DFT (PBEsol) predicts that the (112̄0) surface of palladium tin selenide PdSnSe₂ (R3̄m, rhombohedral) (5.9 Å film) has a surface energy σ of 0.52 J/m^2.